Computed values

[r²SCAN+rVV10] WCl5 adsorbed on Ru(0001), with a quarter layer of O in hcp hollows (2×2), coverage 0.99 per nm², intact: closest bonding distance of adsorbate Cl to surface Ru = 2.46 Å, closest bonding distance of adsorbate W to surface O = 2.01 Å, largest Δd(W-Cl) on adsorption = 0.316 Å
[rev-vdW-DF2] SiMe2Cl2 adsorbed on bare RuAl(110), 1.00 intact molecules per nm² (remark: at best metastable, as a reacted form is lower in r2SCAN+rVV10): closest bonding distance of adsorbate Cl to surface Ru = 2.62 Å